Computed values

Calculations on the reaction [C6H5N]H* + Ru(EtCp)2 → [C6H5N]Ru(EtCp)* + EtCpH (Ru(EtCp)2 = bis(ethylcyclopentadienyl)ruthenium) at a full inhibitor layer of aniline (bound by aniline → C6H6N* + ½ H2; 2.7 per nm²) on clean W(110) surface (surface cell area 1.48 nm²) with optB88-vdW//r²SCAN+rVV10 (remark: not checked against measurements) yield an apparent activation energy relative to the separated reactants of 2.09 eV, a ΔE‡ (from the adsorbed state) of 3.27 eV and an adsorbed-product state energy with respect to the isolated reactants of 2.03 eV. Calculations on the reaction Ru(PhEt)(Et-chd) → Ru(PhEt)* + Et-chd (with further changes of bonds; Ru(PhEt)(Et-chd) = (1-ethyl-1,4-cyclohexadiene)(ethylbenzene)ruthenium) on TiN(111) with a full monolayer of O at the next-layer N lattice sites and 1/3 ML H bonded to O (surface cell area 0.93 nm²) with RPBE//r²SCAN+rVV10 (remark: r2SCAN+rVV10 missed its lab check on barriers; from a constrained structure, not a true saddle) yield an apparent activation energy relative to the separated reactants of 1.43 eV. Calculations on the reaction O-H* + HfCl4 → O-HfCl3* + HCl at a full inhibitor layer of aniline (bound by aniline + NH2* → C6H6N* + NH3; 3.8 per nm²) on aminated monoclinic HfO2(001) with 3.8 × 10¹⁴ cm⁻² bridging NH2 and 3.8 × 10¹⁴ cm⁻² bridging OH (surface cell area 1.06 nm²) with HSE06-D3(BJ)//r²SCAN+rVV10 (remark: not checked against measurements; from a constrained structure, not a true saddle; the slab has a lower form; the true top may be higher) yield an apparent activation energy relative to the separated reactants of 1.39 eV, a ΔE‡ (from the adsorbed state) of 2.29 eV and a ΔE_TS, inhibited minus uninhibited surface, each at its best site of 2.86 eV. Calculations on the reaction HfCl4 → HfCl3* + Cl* at a full inhibitor layer of CF3C2H4SH (bound by CF3C2H4SH → C3H4SF3* + ½ H2; 5.7 per nm²), less one molecule per cell, on clean Ru(0001) surface (surface cell area 1.57 nm²) with optB88-vdW//r²SCAN+rVV10 (remark: not checked against measurements; the inhibitors move aside, over an unknown barrier; the reference layer relaxed to a lower form; the top may be a constrained point on the way into the layer) yield an apparent activation energy relative to the separated reactants of 0.61 eV and a ΔE_TS, inhibited minus uninhibited surface, each at its best site of 2.85 eV. Calculations on the reaction O-H* + MoO2Cl2 → O-MoO2Cl* + HCl at a full inhibitor layer of phenylphosphonic acid (bound by PhPO3H2 + OH* → PC6H6O3* + H2O; 3.4 per nm²), less one molecule per cell, on amorphous SiO2 surface bearing 4.1 OH groups per nm² (surface cell area 1.45 nm²) with ωB97M-V//r²SCAN+rVV10 (remark: not checked against measurements; one patch of a glass that a learned potential made; the slab has a lower form) yield an apparent activation energy relative to the separated reactants of -0.05 eV, a ΔE‡ (from the adsorbed state) of 1.43 eV, an adsorbed-product state energy with respect to the isolated reactants of -0.10 eV and a ΔE, separated reactants → separated products of -0.06 eV. With r²SCAN+rVV10, we obtain for the reaction [C4H9S]* + HfCp(OMe)3 → OMe* + [C4H9S]Hf(C5H5)(OMe)2 (HfCp(OMe)3 = (cyclopentadienyl)trimethoxohafnium) at a full inhibitor layer of butanethiol (bound by BuSH → C4H9S* + ½ H2; 6.1 per nm²) on clean Cu(111) surface (surface cell area 1.48 nm²) (remark: not checked against measurements; a surface atom is drawn up, over an unknown barrier; an inhibitor lifts off the surface, over an unknown barrier; from a constrained structure, not a true saddle) an apparent activation energy relative to the separated reactants of 3.60 eV and a ΔE‡ (from the adsorbed state) of 4.02 eV. Calculations on the reaction Si-H* + RuO4 → Si-(RuO4·H)* on Si(110), with one H on each top Si atom (1.25 nm² cell) with HSE06-D3(BJ)//r²SCAN+rVV10 with a ωB97M-V cluster correction (remark: r2SCAN+rVV10 missed its lab check on barriers; a lower path may exist) yield an apparent activation energy relative to the separated reactants of 0.00 eV. Calculations on the reaction N-H* + CCTBA → N-Co2(CO)6(C6H10·H)* (with further changes of bonds; CCTBA = dicobalt hexacarbonyl tert-butylacetylene) on a-Si3N4 with 4.3 NH2/nm² and 4.3 NH/nm² (surface cell area 1.16 nm²) with rev-vdW-DF2//r²SCAN+rVV10 (remark: r2SCAN+rVV10 missed its lab check on barriers; a higher saddle may lie on the way; a lower path may exist; its edge-sharing tetrahedra may be unusually reactive; one patch of a glass that a learned potential made; the slab has a lower form) yield an apparent activation energy relative to the separated reactants of 1.44 eV.